La,Sc-codoped polar orthorhombic (Pca2_1) HfO$_{2}$ with La on 3.12% and Sc on 3.12% of the cation sites and compensating vacancies on 1.56% of the O sites, stress-free, one quasi-random Hf30LaScO63 cell, uniform polarization reversal through the tetragonal structure by HSE06 on r2SCAN+rVV10 geometries (remark: not checked against measurements; the tetragonal structure is distorted) => switching barrier 58.7 meV per formula unit
wurtzite AlN alloyed with Mg and Ta at 16.7% and 8.33% of the cation sites, respectively, (0001) film at -1% biaxial strain, one quasi-random Al36Mg8Ta4N48 cell, lowest unconstrained path found for polarization reversal in 48 formula units by r2SCAN+rVV10 (remark: not checked against measurements) => switching barrier 85.8 meV per formula unit
polar orthorhombic (Pca21) HfO$_{2}$ with Lu on 6.25% of the cation sites and Ta on 6.25% of the cation sites, stress-free, one quasi-random Hf28Lu2Ta2O64 cell, uniform polarization reversal with the polar and spacer layers swapping roles by r2SCAN+rVV10 (remark: not checked against measurements; another path to the same state is lower) => switching barrier 84.1 meV per formula unit
wurtzite AlN alloyed with Ca and Ta at 4.17% and 2.08% of the cation sites, respectively, stress-free, one quasi-random Al45Ca2TaN48 cell, lowest unconstrained path found for polarization reversal in 48 formula units by r²SCAN (remark: not checked against measurements) => switching barrier 82.0 meV per formula unit
vacancy-compensated Mg-doped Pca2₁ HfO$_{2}$, Mg on 3.12% of cation sites and vacancies on 1.56% of O sites, (111) film at -2% biaxial strain, one quasi-random Hf31MgO63 cell, uniform polarization reversal with the polar and spacer layers swapping roles by r2SCAN+rVV10 (remark: not checked against measurements) => switching barrier 65.2 meV per formula unit, energy of the reversed state relative to the start, with the dopants left in place 25.9 meV per formula unit, spontaneous polarization (half the charge switched along c) 54.5 μC/cm², spontaneous polarization (normal to the film) 32.5 μC/cm²
wurtzite GaN doped with 8.33% Y on the cation sites, (0001) film at +1% biaxial strain, one quasi-random Ga44Y4N48 cell, lowest unconstrained path found for polarization reversal in 48 formula units by GGA-PBEsol (remark: not checked against measurements) => switching barrier 90.4 meV per formula unit
vacancy-compensated Ba-doped Pca2₁ ZrO$_{2}$, Ba on 3.12% of cation sites and vacancies on 1.56% of O sites, (111) film at -1% biaxial strain, one quasi-random Zr31BaO63 cell, lowest unconstrained path found for polarization reversal in 32 formula units by r²SCAN (remark: not checked against measurements) => switching barrier 34.4 meV per formula unit
polar orthorhombic (Pca21) HfO$_{2}$ with Ce on 6.25% of the cation sites, (111) film at -3% biaxial strain, one quasi-random Hf30Ce2O64 cell, lowest unconstrained path found for polarization reversal in 32 formula units by HSE06 on r2SCAN+rVV10 geometries (remark: not checked against measurements; the path passes a structure below both polar states; the saddle is unconfirmed) => switching barrier 6.9 meV per formula unit
polar orthorhombic (Pca21) HfO2 with Ca on 3.12% of the cation sites and compensating vacancies on 1.56% of the O sites, (111) film at +1% biaxial strain, one quasi-random Hf31CaO63 cell, uniform polarization reversal with the polar and spacer layers swapping roles by r²SCAN (remark: not checked against measurements; another path to the same state is lower) => switching barrier 59.6 meV per formula unit
wurtzite ZnO doped with 4.17% Ca on the cation sites, stress-free, one quasi-random Zn46Ca2O48 cell, lowest unconstrained path found for polarization reversal in 48 formula units by r2SCAN+rVV10 (remark: not checked against measurements) => switching barrier 60.8 meV per formula unit
vacancy-compensated Cd-doped Pca2₁ Hf$_{0.5}$Zr$_{0.5}$O$_{2}$, Cd on 6.25% of cation sites and vacancies on 3.12% of O sites, stress-free, one quasi-random Hf15Zr15Cd2O62 cell, uniform polarization reversal with the polar and spacer layers swapping roles by r²SCAN (remark: not checked against measurements) => switching barrier 59.4 meV per formula unit, energy of the reversed state relative to the start, with the dopants left in place 38.9 meV per formula unit, spontaneous polarization (half the charge switched along c) 46.6 μC/cm²
wurtzite AlN doped with 33.3% La on the cation sites, (0001) film at -2% biaxial strain, one quasi-random Al32La16N48 cell, uniform polarization reversal through the layered hexagonal structure by HSE06 on r2SCAN+rVV10 geometries (remark: not checked against measurements; the saddle didn't fully converge) => switching barrier 299.9 meV per formula unit